Calculated properties

Crystal & Symmetry & Case & Method & Remark & Result \\
\hline
monoclinic fergusonite LuNbO$_4$ & - & Ti-on-Nb substitution & r2SCAN with HSE06 band edges & - & (0/-) charge transition level above the VBM 0.97 eV; (0/-) charge transition level below the CBM 4.26 eV \\
monoclinic Ga$_2$O$_3$ & - & Hf-on-Ga substitution, Wyckoff position 4i (0.34, 0, 0.19) & r2SCAN with HSE06 band edges & further charges may be stable & (+/0) charge transition level above the VBM 4.15 eV \\
CsTmZnTe3 & Cmcm & V on Zn's site & DD-RSH-CAM & 4f levels left out & (+/0) charge transition level above the VBM 0.38 eV; (+/0) charge transition level below the CBM 2.08 eV; (0/-) charge transition level above the VBM 2.25 eV; (0/-) charge transition level below the CBM 0.21 eV \\
amorphous ZnSnO3 & - & interstitial Co, mean over sites & r2SCAN & the same calculation in HSE06 failed its lab check; a learned potential made the glass; only 1 of 6 sites gave a value & (2+/0) charge transition level above the VBM 2.16 eV \\
Ca2HfO4 & Pbam & Nb on Hf's site & r2SCAN with HSE06 band edges & - & (+/0) charge transition level above the VBM 3.94 eV; (+/0) charge transition level below the CBM 1.52 eV; (0/-) charge transition level below the CBM 0.54 eV \\
monoclinic Sr$_2$Zr$_3$O$_8$ & C2/m & native O interstitial & r2SCAN with HSE06 band edges & further charges may be stable & (3+/2+) charge transition level above the VBM 0.46 eV \\
orthorhombic Lu$_2$WO$_6$ & P2$_1$2$_1$2$_1$ & native W interstitial & r2SCAN with HSE06 band edges & further charges may be stable; From another starting structure this defect rearranged the whole cell, so a lower form exists, its energies are upper limits, and its levels may be wrong & (6+/5+) charge transition level above the VBM 2.37 eV; (6+/5+) charge transition level below the CBM 2.59 eV; (5+/2+) charge transition level above the VBM 2.94 eV; (5+/2+) charge transition level below the CBM 2.03 eV; (2+/+) charge transition level above the VBM 3.48 eV; (2+/+) charge transition level below the CBM 1.49 eV \\
zinc-blende GeSi & F-43m & Ir on Ge's site & r2SCAN with HSE06 band edges & - & (0/-) charge transition level above the VBM 0.75 eV; (0/-) charge transition level below the CBM 0.34 eV \\
BaMg3TiN4 & Cm & Nb on Ti's site & r2SCAN with HSE06 band edges & further charges may be stable & (+/0) charge transition level above the VBM 2.79 eV; (+/0) charge transition level below the CBM 0.53 eV \\
rhombohedral Li$_7$NbO$_6$ & R3 & W-on-Nb substitution & r2SCAN with HSE06 band edges & The perfect crystal gains by a distortion that a defect or a carrier set off in another calculation, so it is probably unstable at 0 K, and these numbers are for the undistorted form & (+/0) charge transition level above the VBM 4.04 eV; (+/0) charge transition level below the CBM 1.32 eV; (0/-) charge transition level above the VBM 4.87 eV; (0/-) charge transition level below the CBM 0.49 eV \\
monoclinic AlTaO$_4$ & C2/m & W-on-Ta substitution & r2SCAN with HSE06 band edges & - & (+/0) charge transition level above the VBM 4.09 eV; (+/0) charge transition level below the CBM 1.65 eV; (0/-) charge transition level above the VBM 5.16 eV; (0/-) charge transition level below the CBM 0.58 eV \\
orthorhombic TlLaGeSe$_4$ & Pbca & vanadium-on-Ge substitution & DD-RSH-CAM & - & (+/0) charge transition level above the VBM 0.14 eV; (+/0) charge transition level below the CBM 2.07 eV; (0/-) charge transition level above the VBM 0.50 eV; (0/-) charge transition level below the CBM 1.71 eV \\
rock-salt PbTe & - & Te-on-Pb antisite defect & HSE06 & further charges may be stable & (2+/+) charge transition level above the VBM 0.50 eV; (2+/+) charge transition level below the CBM 0.65 eV; (+/0) charge transition level above the VBM 0.52 eV; (+/0) charge transition level below the CBM 0.63 eV; (0/2-) charge transition level above the VBM 0.56 eV; (0/2-) charge transition level below the CBM 0.58 eV \\
amorphous ZrO2 & - & Co on Zr's site, mean over sites & HSE06 & this method failed its lab check; a learned potential made the glass & (-/2-) charge transition level above the VBM 2.20 eV; (-/2-) charge transition level below the CBM 3.00 eV; (2-/3-) charge transition level above the VBM 5.04 eV; (2-/3-) charge transition level below the CBM 0.17 eV \\
8H-SiC & P63mc & Al on C's site, site 2b at 1/3 2/3 0.22 & r2SCAN with HSE06 band edges & further charges may be stable & (3+/+) charge transition level above the VBM 0.88 eV; (3+/+) charge transition level below the CBM 1.78 eV; (+/0) charge transition level above the VBM 1.44 eV; (+/0) charge transition level below the CBM 1.22 eV \\
tetragonal CdBeTe$_2$ & I$\bar{4}$2d & native Te interstitial & r2SCAN+rVV10 with HSE06 band edges & - & (0/2-) charge transition level above the VBM 2.11 eV; (0/2-) charge transition level below the CBM 0.62 eV \\